{"formula": "dried a-SiO₂ substrate with strained Si exposed at the surface and free OH at 1.4 groups/nm²", "case": "reaction [C6H5N]H* + HfCl4 → [C6H5N]HfCl3* + HCl at a full inhibitor layer of aniline (bound by aniline → C6H6N* + H*; 1.4 per nm²), less one molecule per cell,, cell footprint 1.45 nm²", "xc": "r²SCAN+rVV10", "remark": "an unconfirmed saddle; one patch of a glass that a learned potential made; the slab has a lower form", "reacting H-Cl distance at the transition state [Å]": 1.81, "reacting Hf-N distance at the transition state [Å]": 2.28, "reacting N-H distance at the transition state [Å]": 1.12, "reacting Hf-Cl distance at the transition state [Å]": 3.67}